Calculated properties

crystal, space group, case, method, result
rhombohedral Sc₄Zn₃Si, "R3̄m, No. 166", "neutral scandium-on-zinc antisite (next to 8 Sc, 3 Si and 3 Zn), 32-atom simulation cell, with respect to the elemental phases", DFT-r2SCAN, ΔEf 1.4 eV
CsRbMgCdSb2, Pmm2, -, DFT-PBEsol, atomic volume 34 Å^3/atom